First-principles data

We ran hybrid DFT (HSE06) on InAu4Y (P4/mmm) and found that its calculated E_gap is 0.0 eV.

When GdLaN2 (R-3m) is calculated with hybrid DFT (HSE06), the calculated direct band gap is 0.93 eV.